DFT results

Compound & System & Method & Remark & Result \\
\hline
Al on In's site with added H near the interface of amorphous Al2O3 on amorphous In3GaZn2O8 & 0.1 Å into the amorphous Al2O3 from interface 1 & hybrid DFT (HSE06) & one site in one model; its depth differs with its charge; this method missed its lab check & isotropic O-17 hyperfine coupling of the atom with the most spin (charge state +2) -44.8 MHz \\
interstitial O near the interface of amorphous Al2O3 on amorphous InGaZn4O7 & 7.0 Å into the amorphous InGaZn4O7 from interface 2, bonded to 1 In + 3 Zn at charge +2, bonded to 1 Ga + 2 In + 1 Zn at charge -2 & hybrid DFT (HSE06) & one site in one model; the defect moves or rebonds away from this site; this method missed its lab check & isotropic O-17 hyperfine coupling of the atom with the most spin (charge state +1) -43.3 MHz \\
O dangling bond (backed by one Si) near the interface of SiO2 on Si(110) & 5.8 Å into the amorphous SiO2 from interface 1 & hybrid DFT (HSE06) & one site in one model; this method missed its lab check & isotropic O-17 hyperfine coupling of the atom with the most spin (charge state 0) -33.9 MHz \\
Ga vacancy decorated with 2 H near the a-SiO₂/a-InGaZnO₄ heterointerface & 2.6 Å into the amorphous InGaZnO4 from interface 1 & hybrid DFT (HSE06) & one site in one model; this method missed its lab check & isotropic O-17 hyperfine coupling of the atom with the most spin (charge state +2) -13.1 MHz \\
hydrogen-decorated indium vacancy close to the a-Al₂O₃/bixbyite-In₂O₃(001) interface & 3.7 Å into the bixbyite In2O3 from interface 1 & hybrid DFT (HSE06) & one site in one model; this method missed its lab check & isotropic O-17 hyperfine coupling of the atom with the most spin (charge state +2) -23.4 MHz \\
V_In–2H complex near the interface of a-HfO₂ on a-In₃GaZn₂O₈ & 3.2 Å into the amorphous In3GaZn2O8 from interface 1 & hybrid DFT (HSE06) & one site in one model; this method missed its lab check & isotropic O-17 hyperfine coupling of the atom with the most spin (charge state +3) -43.2 MHz \\
oxygen interstitial near the heterointerface of an amorphous HfO₂ film on amorphous InGaZn₄O₇ & 4.3 Å into the amorphous HfO2 from interface 1, bonded to 2 Hf + 1 O at charge +2, bonded to 3 Hf at charge -2 & hybrid DFT (HSE06) & one site in one model; this method missed its lab check & isotropic O-17 hyperfine coupling of the atom with the most spin (charge state +1) -50.0 MHz \\
V_O–2F complex near the interface of a-HfO₂ on a-InGa₃Zn₂O₈ & 2.0 Å into the amorphous HfO2 from interface 1 & hybrid DFT (HSE06) & one site in one model; this method missed its lab check & isotropic O-17 hyperfine coupling of the atom with the most spin (charge state +1) -48.1 MHz \\
oxygen interstitial near the heterointerface of an amorphous Al₂O₃ film on amorphous InGa₃Zn₂O₈ & 0.9 Å into the amorphous InGa3Zn2O8 from interface 2, bonded to 1 Al + 1 In + 1 O at charge +2, bonded to 1 Ga + 1 In + 1 Zn at charge -2 & hybrid DFT (HSE06) & one site in one model; the defect moves or rebonds away from this site; its depth differs with its charge; this method missed its lab check & isotropic O-17 hyperfine coupling of the atom with the most spin (charge state -1) -54.9 MHz \\
oxygen interstitial near the heterointerface of an amorphous HfO₂ film on amorphous InGaZnO₄ & 1.8 Å into the amorphous HfO2 from interface 1, bonded to 3 Hf at charge +2, bonded to 1 Ga + 2 Hf + 1 In at charge -2 & hybrid DFT (HSE06) & one site in one model; the defect moves or rebonds away from this site; this method missed its lab check & isotropic O-17 hyperfine coupling of the atom with the most spin (charge state +1) -49.5 MHz \\
O dangling bond with a single Al back neighbor near the interface of an amorphous Al₂O₃ film on monolayer WSe₂ & 1.2 Å into the amorphous Al2O3 from interface 2 & HSE06+D3(BJ) & one site in one model; this method missed its lab check & isotropic O-17 hyperfine coupling of the atom with the most spin (charge state 0) -47.1 MHz \\
vacant Ga site with added H near the interface between amorphous Al₂O₃ and the amorphous InGaZnO₄ beneath it & 2.2 Å into the amorphous InGaZnO4 from interface 1 & hybrid DFT (HSE06) & one site in one model; the passivant doesn't stay bonded at the defect; its depth differs with its charge; this method missed its lab check & isotropic O-17 hyperfine coupling of the atom with the most spin (charge state +3) -27.7 MHz \\
regular Si atom (as a self-trapping site) near the interface of monoclinic HfO2(001) on amorphous SiO2 & 0.6 Å into the amorphous SiO2 from interface 1, at a site bonded to 4 O & hybrid DFT (HSE06) & one site in one model; the carrier is trapped on other atoms nearby; this method missed its lab check & isotropic O-17 hyperfine coupling of the atom with the most spin (charge state +1) -63.8 MHz \\
near-interface O dangling bond back-bonded to two Al for amorphous Al₂O₃ on monolayer MoS₂ & 1.2 Å into the amorphous Al2O3 from interface 1 & HSE06+D3(BJ) & one site in one model; this method missed its lab check & isotropic O-17 hyperfine coupling of the atom with the most spin (charge state 0) -38.3 MHz \\
C interstitial at SiO₂/4H-SiC interfaces on the two polar faces & 0.6 Å into the amorphous SiO2 from interface 2, the C face, (000-1), of 4H-SiC against SiO2, bonded to 1 C + 2 O at charge +2, bonded to 1 C + 1 H + 1 O + 1 Si at charge -2 & hybrid DFT (HSE06) & one site in one model; this method missed its lab check & isotropic O-17 hyperfine coupling of the atom with the most spin (charge state +1) -33.5 MHz \\